Simulation summary

compound, symmetry, system, functional, remark, result
glassy HfOF₂, -, "reaction Hf* + 4 F* + 3 H2(g) → Hf vacancy + HfH3F(g) + 3 HF(g) at a top Hf atom (originally bonded to 6 F), 1.39 nm² slab cell", RPBE//r2SCAN+rVV10, r2SCAN+rVV10 missed its lab check on which materials etch; one site of one small amorphous model, net reaction energy per atom removed 7.25 eV
the reaction Si3H8* → SiH3SiHSiH3* + H* on Si-terminated NbSi2(10-12) precovered with 13.7 Si per nm², -, 1.53 nm² cell, harmonic transition-state theory on optB88-vdW//rev-vdW-DF2, the same calculation in rev-vdW-DF2 missed its lab check on clean surfaces' barriers; the layer has a lower arrangement that the search missed, base-10 logarithm of the forward reaction rate constant in s⁻¹ at 200 °C 5.4; base-10 logarithm of the forward reaction rate constant in s⁻¹ at 300 °C 6.5; base-10 logarithm of the forward reaction rate constant in s⁻¹ at 400 °C 7.3; log10 of the backward rate constant in site⁻¹ s⁻¹ at 300 °C and unit coverages -1.6; log10 of the reactive uptake coefficient per gas-surface collision at T = 300 °C -3.9
[Pd(C₂H₃N₃)(H₂O)₃]²⁺ + C₂H₃N₃ ⇌ [Pd(C₂H₃N₃)₂(H₂O)₂]²⁺ + H₂O in water, -, "ligand, in any protonation state: 1,2,4-triazole", r2SCAN-D4/SMD//B3LYP-D4 with 12 explicit outer waters, the same calculation in ωB97M-V/SMD missed its lab check; the method's mean absolute error on like measurements is 2.9 log units, log10 of the stability constant at 25 °C 9.4
cubic Mo₃Si, "Pm3̄n, cubic", "Cd_Mo defect, element-rich limits at μ_i = μ_i(pure element) or where a vacancy formation energy reaches zero, other compounds neglected", RPBE on r2SCAN geometries, not checked against measurements, "defect formation energy of dissolved Cd, Mo-rich chemical potentials, bulk Cd reference 3.37 eV; defect formation energy of dissolved Cd, Si-rich chemical potentials, bulk Cd reference 2.97 eV"